Computed values

Formula; Case; Functional; Remark; ²⁷Al isotropic hyperfine coupling constant [MHz]; ²⁷Al anisotropic hyperfine constant b (A∥ = a + 2b) [MHz]
θ-aluminum(III) oxide; oxygen–aluminum divacancy (V_O–V_Al), charge +1, spin 1, on the Al site with 4 O at a mean 1.77 Å and the O site with 3 Al at a mean 1.83 Å, about C1 symmetry, nucleus: Al with 4 O at 1.76 to 1.79 Å, 6.04 Å from the atom with the most spin; DFT-HSE06; the isotropic part lacks core polarization; -7.83; 0.42